crystal, space group, case, functional, result, experiment
Ti3Nb3Al2C4, "P3m1, No. 156", -, MS2, DOS within ~0.4 eV of EF 0.345 states/eV per atom, -
yttrium(II) oxide, "F-43m, No. 216", under biaxial strain of +2% in the (110) plane, PBEsol, V/N 18 Å³/atom, -
Mg2GeSiN4, "Pc, No. 7", +0.75% axial strain in the [100] direction, PET-OMat-S (machine-learned potential), "elastic strain energy 0.514 meV/atom; uniaxial stress (+ tensile, − compressive) 1.932 GPa", -
GeTaCSn, "R3m, No. 160", -, LDA, ΔHf 0.4 eV atom⁻¹, -
zinc blende silver monoiodide, -, under biaxial strain of -1.5% in the (001) plane, PET-OMAD-S (machine-learned potential), elastic strain energy 0.632 meV/atom; mean biaxial stress (tension positive) -0.212 GPa, -
InB2AlN4, "P3m1, No. 156", -, PBE, electron effective mass 0.38 m0, -
Ba5Ni4CO13, Pm, -, PBE+U, total magnetic moment per atom 0.2 μB/atom, -
rock salt tantalum(IV) carbide, "Fm-3m, No. 225", -, PBEsol, ρ_calc 14.65 g/cm3; average nearest-neighbor distance 2.220 angstrom; lattice parameter along the a axis 4.440 angstrom; average Ta-site bond length (6 nearest neighbors) 2.220 angstrom, "density = 14.5 g/cm³ (cubic, 293 K), a = 4.456 Å"
K6CO, "P-6m2, No. 187", -, PBE+D3, DOS within ~0.2 eV of EF 0.527 states/eV per atom, -
TiMo7, "C2/m, No. 12", -3% axial strain in the [001] direction, PBEsol, DOS within ~0.2 eV of EF 0.513 states/eV per atom, -
magnesium germanium nitride, "P3m1, No. 156", under biaxial strain of -1% in the (0001) plane, PBE, lattice parameter along the a axis 3.212 angstrom; c 5.433 angstrom; ρ_calc 4.276 g/cm3; average nearest-neighbor distance 1.885 angstrom; minimum first-shell coordination distance d_min of N 1.771 angstrom; d_max from N to its first coordination shell 2.167 angstrom, "unstrained MgGeN2 (Pna21): density = 4.41 g/cm³ (X-ray density, X-ray powder diffraction)"
HfW2S3Se3, -, sheet, HSE06@PBE, conduction band minimum below the vacuum level 5.1 eV, -